Calculated properties

r2SCAN shifted to the HSE06 gap run on monoclinic K₄OsO₅ in C2, monoclinic finished: refractive index at long wavelengths = 1.82, electronic permittivity = 3.30, refractive index at 589 nm = 1.89, birefringence at long wavelengths = 0.144, birefringence at 589 nm = 0.215, onset of direct absorption at 1 per μm = 2.58 eV
r²SCAN run on SrPd5As2 in Immm finished: colour CIELAB (L*) = 75, colour CIELAB (a*) = 0.00, colour CIELAB (b*) = 4, colour CIELAB (C*) = 4
r2SCAN+U run on monoclinic Cr₂O₂(PO₄)(P₂O₇) in P2₁/c, monoclinic finished: computed whole band gap of the insulating spin = 2.72 eV
r2SCAN+rVV10 run on monoclinic Nb₂PdS₆ in C2/m, monoclinic finished: unscreened plasma energy of free electrons = 1.68 eV, least unscreened plasma energy over polarisations = 0.24 eV, lowest plasmon = 21.88 eV, sunlight absorbed by an opaque piece = 65 %, daylight through a 10 nm film = 40 %, width of hyperbolic range = 0.26 eV
r2SCAN+U run on monoclinic CoTiV₄O₁₂ in C2, monoclinic finished: shear modulus = 34.7 GPa, Young's modulus = 86.2 GPa, Poisson ratio = 0.24, density = 3.43 g/cm³, hydrostatic bulk modulus = 51.5 GPa, universal anisotropy index = 0.92
r²SCAN run on rhombohedral Mg₄IrAg₂ in R-3m, rhombohedral finished: permittivity at 633 nm (ε1) = -3.5, permittivity at 633 nm (ε2) = 23
r2SCAN+rVV10 run on monoclinic C₈H₈OS₂ in P2₁, monoclinic finished: electron mass (along b) = 3.6 m_e, electron mass (at 2° from c) = 5.4 m_e
r²SCAN run on tetragonal Mg₂Rh₉Ir in P4/mmm, tetragonal finished: width of hyperbolic range = 0.00 eV, mean interband ε2 from 800 to 2500 nm = 90
r²SCAN run on monoclinic Ba₅Rh₂Zn₅ in C2/m, monoclinic finished: elastic constant (C11) = 39.9 GPa, elastic constant (C12) = 23.8 GPa, elastic constant (C13) = 10.9 GPa, elastic constant (C22) = 42.8 GPa, elastic constant (C23) = 15.9 GPa, elastic constant (C33) = 42.7 GPa
r2SCAN+rVV10 run on monoclinic Na₄PbSi₂Te₆ in C2, monoclinic finished: electrons per atom (filled shells, Pb 6s) = 2.0, band centre from the valence band top (filled shells, Pb 6s) = -7.20 eV, electrons per atom (filled shells, Pb 6p) = 1.8, electrons per atom (filled shells, Si 3p) = 2.5, electrons per atom (filled shells, Te 5s) = 1.8, band centre from the valence band top (filled shells, Te 5s) = -10.49 eV
r²SCAN run on Sr2Pd4Bi3As in P-4m2 finished: resistivity times mean free path along worst axis = 76.5 ×10⁻¹⁶ Ω m²
r²SCAN run on tetragonal MoRh₄Pt₄ in I4/mmm, tetragonal finished: unscreened plasma energy of free electrons = 5.57 eV, least unscreened plasma energy over polarisations = 5.47 eV, plasmonic quality −ε1/ε2 at 633 nm = 0.63, sunlight absorbed by an opaque piece = 23 %, daylight through a 10 nm film = 9 %, width of hyperbolic range = 0.00 eV
r2SCAN+rVV10 run on monoclinic Cs₂Np₂VSe₆ in C2/m, monoclinic finished: volume = 32.6 Å³/atom
r²SCAN run on tetragonal Zr₃Cu₂ in I4/mmm, tetragonal finished: electrons per atom (filled shells, Zr 4d) = 3.2, band centre from the Fermi level (filled shells, Zr 4d) = -1.61 eV, electrons per atom (filled shells, Cu 3d) = 9.7, band centre from the Fermi level (filled shells, Cu 3d) = -3.46 eV
r2SCAN+U run on monoclinic CuFeAlO₄ in P2₁, monoclinic finished: elastic constant (C46) = 3.4 GPa
r²SCAN run on tetragonal La₂ScPt₄Sn₃ in P-4m2, tetragonal finished: plasma frequency = 3.14 eV, rms Fermi velocity = 3.14 ×10⁵ m/s, resistivity times mean free path = 19.3 ×10⁻¹⁶ Ω m², lowest plasma frequency = 2.50 eV, highest plasma frequency = 3.42 eV, resistivity times mean free path along best axis = 15.9 ×10⁻¹⁶ Ω m²